Simulation summary

According to transition-state theory on r2SCAN+rVV10, the reaction [C2H3O2]* + Hf(OtBu)4 → OtBu* + [C2H3O2]Hf(OtBu)3* (Hf(OtBu)4 = tetrakis(tert-butoxo)hafnium) at a full inhibitor layer of acetic acid (bound by AcOH + OH* → C2H3O2* + H2O; 6.7 per nm²) on amorphous HfO2 with 6.7 OH/nm² (1.19 nm² cell, gas at 10 Pa) (remark: not checked against measurements; crowded by its periodic images; from a constrained structure, not a true saddle; one patch of a glass that a learned potential made; other bonds change too; the product can fall back, so it assumes a further step that takes 1 s; with estimated vibrations) has a log10(r_net / s⁻¹) per site at 150 °C, competing reactions neglected of -30.7, a log10(r_net / s⁻¹) per site at 250 °C, competing reactions neglected of -28.9 and a log10(r_net / s⁻¹) per site at 350 °C, competing reactions neglected of -27.7.
At the transition-state theory on optB88-vdW//r2SCAN+rVV10 level, the reaction Ru(C5H5)* + H2 → RuH* + CpH on hydroxylated monoclinic ZrO2(-111), with 4.5 bridging OH per nm², carrying the product of O-H* + RuCp2 → O-Ru(C5H5)* + CpH (1.33 nm² cell, gas at 10 Pa) (remark: not checked against measurements; a lower path may exist; the precursor's own reaction is doubtful; the product can fall back, so it assumes a further step that takes 1 s; with estimated vibrations) shows a log10(r_net / s⁻¹) per site at 150 °C, competing reactions neglected of -23.1, a log10(r_net / s⁻¹) per site at 250 °C, competing reactions neglected of -18.2, a log10(r_net / s⁻¹) per site at 350 °C, competing reactions neglected of -14.9 and a log10(r_net / s⁻¹) per site at 450 °C, competing reactions neglected of -13.9.
At the transition-state theory on r2SCAN+rVV10 level, the reaction Ru(chd)(CO)3 → Ru(chd)(CO)2* + CO (Ru(chd)(CO)3 = tricarbonyl(1,3-cyclohexadiene)ruthenium) at a full inhibitor layer of acetylacetone (enol) (bound by Hacac + NH2* → C5H7O2* + NH3; 3.4 per nm²) on a-Si3N4 with 4.3 NH2/nm² and 4.3 NH/nm² (1.16 nm² cell, gas at 10 Pa) (remark: not checked against measurements; from a constrained structure, not a true saddle; its edge-sharing tetrahedra may be unusually reactive; one patch of a glass that a learned potential made; the final products' energy is unknown; the slab has a lower form; with estimated vibrations) shows a log10(r_net / s⁻¹) per site at 150 °C, competing reactions neglected of -61.1, a log10(r_net / s⁻¹) per site at 250 °C, competing reactions neglected of -49.6 and a log10(r_net / s⁻¹) per site at 350 °C, competing reactions neglected of -41.7.
According to transition-state theory on r2SCAN+rVV10, the reaction HfCl4 → HfCl3* + Cl* (opening one of the surface's Si-O bonds) on amorphous SiO2 with 4.1 Si-CH3 groups/nm² (1.45 nm² cell, gas at 10 Pa) (remark: this method missed its lab check on sticking probabilities; an unconfirmed saddle; may include the release of crowding strain; one patch of a glass that a learned potential made; the slab may have a lower form; with estimated vibrations) has a log10(r_net / s⁻¹) per site at 150 °C, competing reactions neglected of -12.9, a log10(r_net / s⁻¹) per site at 250 °C, competing reactions neglected of -10.4, a log10(r_net / s⁻¹) per site at 350 °C, competing reactions neglected of -8.7 and a log10(r_net / s⁻¹) per site at 450 °C, competing reactions neglected of -7.4.
According to transition-state theory on r2SCAN+rVV10, the reaction HfCpCl3 → HfCl3* + C5H5* (HfCpCl3 = trichloro(cyclopentadienyl)hafnium) on bare Cu(111) surface (0.88 nm² cell, gas at 10 Pa) (remark: this method missed its lab check on sticking probabilities; the product can fall back, so it assumes a further step that takes 1 s; with estimated vibrations) has a log10(r_net / s⁻¹) per site at 150 °C, competing reactions neglected of -2.0, a log10(r_net / s⁻¹) per site at 250 °C, competing reactions neglected of -4.2, a log10(r_net / s⁻¹) per site at 350 °C, competing reactions neglected of -5.7 and a log10(r_net / s⁻¹) per site at 450 °C, competing reactions neglected of -6.8.
According to transition-state theory on rev-vdW-DF2//r2SCAN+rVV10, the reaction MoCl5 → MoCl4* + Cl* at a full inhibitor layer of hexafluoroacetylacetone (enol) (bound by Hhfac + OH* → C5HO2F6* + H2O; 2.7 per nm²) on amorphous Al2O3 with 7.2 OH/nm² (1.11 nm² cell, gas at 10 Pa) (remark: not checked against measurements; a product has no bond to the surface, and might desorb; a surface atom is drawn up, over an unknown barrier; an unconfirmed saddle; one patch of a glass that a learned potential made; other bonds change too; the product can fall back, so it assumes a further step that takes 1 s; the slab has a lower form; with estimated vibrations) has a log10(r_net / s⁻¹) per site at 250 °C, competing reactions neglected of -20.2, a log10(r_net / s⁻¹) per site at 400 °C, competing reactions neglected of -16.3 and a log10(r_net / s⁻¹) per site at 550 °C, competing reactions neglected of -15.1.
According to transition-state theory on optB88-vdW//r2SCAN+rVV10, the reaction Mo(cht)(CO)3 → C10H7MoO3* + H* (by C-H scission; Mo(cht)(CO)3 = tricarbonyl(cycloheptatriene)molybdenum) at a full inhibitor layer of acetylacetone (enol) (bound by Hacac → C5H7O2* + ½ H2; 2.7 per nm²), less one molecule per cell, on bare W(110) surface (1.48 nm² cell, gas at 10 Pa) (remark: not checked against measurements; assumes that the H is carried off; with estimated vibrations) has a log10(r_net / s⁻¹) per site at 150 °C, competing reactions neglected of 4.2, a log10(r_net / s⁻¹) per site at 250 °C, competing reactions neglected of 4.1 and a log10(r_net / s⁻¹) per site at 350 °C, competing reactions neglected of 4.1.
According to transition-state theory on rev-vdW-DF2//r2SCAN+rVV10, the reaction Ru(EtCp)(dmpd) → Ru(EtCp)* + dmpd* (Ru(EtCp)(dmpd) = (2,4-dimethylpentadienyl)(ethylcyclopentadienyl)ruthenium) at a full inhibitor layer of butylphosphonic acid (bound by BuPO3H2 → PC4H10O3* + ½ H2; 5.6 per nm²) on bare TiN(100) (1.78 nm² cell, gas at 10 Pa) (remark: not checked against measurements; a structure isn't fully relaxed; a surface atom is drawn up, over an unknown barrier; from a constrained structure, not a true saddle; its electronic state is in doubt; the final products' energy is unknown; with estimated vibrations) has a log10(r_net / s⁻¹) per site at 150 °C, competing reactions neglected of -131.3, a log10(r_net / s⁻¹) per site at 250 °C, competing reactions neglected of -106.5 and a log10(r_net / s⁻¹) per site at 350 °C, competing reactions neglected of -89.6.
At the transition-state theory on HSE06-D3(BJ)//r2SCAN+rVV10 level, the reaction Si-H* + HfI4 → Si-HfI3* + HI on Si(100)-(2×1) with two H per dimer, one on each dimer atom (1.18 nm² cell, gas at 10 Pa) (remark: r2SCAN+rVV10 missed its lab check on sticking probabilities; with estimated vibrations) shows a log10(r_net / s⁻¹) per site at 150 °C, competing reactions neglected of -10.0, a log10(r_net / s⁻¹) per site at 250 °C, competing reactions neglected of -8.4, a log10(r_net / s⁻¹) per site at 350 °C, competing reactions neglected of -7.3 and a log10(r_net / s⁻¹) per site at 450 °C, competing reactions neglected of -6.5.
At the transition-state theory on HSE06-D3(BJ)//r2SCAN+rVV10 level, the reaction SiHCl3 → SiHCl2* + Cl* on bare Si0.5Ge0.5(100) in the p(2×2) buckled-dimer reconstruction (1.22 nm² cell, gas at 10 Pa) (remark: r2SCAN+rVV10 missed its lab check on sticking probabilities; a lower path may exist; one random arrangement of the alloy) shows a log10(r_net / s⁻¹) per site at 150 °C, competing reactions neglected of 2.7, a log10(r_net / s⁻¹) per site at 250 °C, competing reactions neglected of 2.1, a log10(r_net / s⁻¹) per site at 350 °C, competing reactions neglected of 1.8 and a log10(r_net / s⁻¹) per site at 450 °C, competing reactions neglected of 1.6.
According to transition-state theory on rev-vdW-DF2//r2SCAN+rVV10, the reaction BuCHCH2 → C6H11* + H* (by C-H scission; BuCHCH2 = 1-hexene) on bare Mo(110) surface (1.12 nm² cell, gas at 10 Pa) (remark: this method missed its lab check on sticking probabilities) has a log10(r_net / s⁻¹) per site at 150 °C, competing reactions neglected of 4.4, a log10(r_net / s⁻¹) per site at 250 °C, competing reactions neglected of 4.4, a log10(r_net / s⁻¹) per site at 350 °C, competing reactions neglected of 4.4 and a log10(r_net / s⁻¹) per site at 450 °C, competing reactions neglected of 4.3.
At the transition-state theory on optB88-vdW//r2SCAN+rVV10 level, the reaction [C6H6N]* + Hf(NMe2)4 → NMe2* + [C6H6N]Hf(NMe2)3 (Hf(NMe2)4 = tetrakis(dimethylamido)hafnium) at a full inhibitor layer of aniline (bound by aniline → C6H6N* + ½ H2; 4.3 per nm²), less one molecule per cell, on clean NiAl(110) (0.92 nm² cell, gas at 10 Pa) (remark: not checked against measurements; crowded by its periodic images; from a constrained structure, not a true saddle; with estimated vibrations) shows a log10(r_net / s⁻¹) per site at 150 °C, competing reactions neglected of -16.5, a log10(r_net / s⁻¹) per site at 250 °C, competing reactions neglected of -14.6 and a log10(r_net / s⁻¹) per site at 350 °C, competing reactions neglected of -13.3.
At the transition-state theory on optB88-vdW//r2SCAN+rVV10 level, the reaction SiMe2(NMe2)2 → C6H17N2Si* + H* (by C-H scission; SiMe2(NMe2)2 = bis(dimethylamino)dimethylsilane) on bare C54-TiSi2(001) (1.57 nm² cell, gas at 10 Pa) (remark: r2SCAN+rVV10 missed its lab check on sticking probabilities; assumes that the H is carried off; other bonds change too; the slab has a lower form) shows a log10(r_net / s⁻¹) per site at 150 °C, competing reactions neglected of 1.6, a log10(r_net / s⁻¹) per site at 250 °C, competing reactions neglected of 0.7, a log10(r_net / s⁻¹) per site at 350 °C, competing reactions neglected of 0.0 and a log10(r_net / s⁻¹) per site at 450 °C, competing reactions neglected of -0.4.
At the transition-state theory on r2SCAN+rVV10 level, the reaction Ru(C6H6)(chd) → Ru(C6H6)* + chd (Ru(C6H6)(chd) = (benzene)(1,3-cyclohexadiene)ruthenium) on AlN(0001) with 75% of the surface Al atoms bearing NH2 and 25% bearing NH3 (1.00 nm² cell, gas at 10 Pa) (remark: this method missed its lab check on sticking probabilities; a lower path may exist; a spin crossing wasn't calculated; the path was followed in a higher electronic state; the polar slab has an unscreened field) shows a log10(r_net / s⁻¹) per site at 150 °C, competing reactions neglected of -23.5, a log10(r_net / s⁻¹) per site at 250 °C, competing reactions neglected of -18.8, a log10(r_net / s⁻¹) per site at 350 °C, competing reactions neglected of -15.6 and a log10(r_net / s⁻¹) per site at 450 °C, competing reactions neglected of -13.2.
According to transition-state theory on r2SCAN+rVV10, the reaction C3H9Si* + H2 → C3H10Si + H* at a full inhibitor layer of (dimethylamino)trimethylsilane (bound by SiMe3(NMe2) + H* → SiC3H9* + C2H7N; 2.7 per nm²) on amorphous MoO3 with an OH density of 4.1 nm⁻², as a model of native Mo oxide (1.46 nm² cell, gas at 10 Pa) (remark: this method missed its lab check on layers' densities and losses; one patch of a glass that a learned potential made; the loss may only thin the layer; with estimated vibrations) has a log10(r_net / s⁻¹) per site at 150 °C, competing reactions neglected of -26.2, a log10(r_net / s⁻¹) per site at 250 °C, competing reactions neglected of -20.7, a log10(r_net / s⁻¹) per site at 350 °C, competing reactions neglected of -17.0 and a log10(r_net / s⁻¹) per site at 450 °C, competing reactions neglected of -14.3.
According to transition-state theory on optB88-vdW//r2SCAN+rVV10, the reaction Ta(NMe2)5 → C10H29N5Ta* + H* (by C-H scission; Ta(NMe2)5 = pentakis(dimethylamido)tantalum) at a full inhibitor layer of butanethiol (bound by BuSH → C4H9S* + ½ H2; 5.7 per nm²) on bare Ru(0001) (1.57 nm² cell, gas at 10 Pa) (remark: not checked against measurements; a surface atom is drawn up, over an unknown barrier; from a constrained structure, not a true saddle; the final products' energy is unknown; with estimated vibrations) has a log10(r_net / s⁻¹) per site at 150 °C, competing reactions neglected of -69.5, a log10(r_net / s⁻¹) per site at 250 °C, competing reactions neglected of -57.4 and a log10(r_net / s⁻¹) per site at 350 °C, competing reactions neglected of -49.2.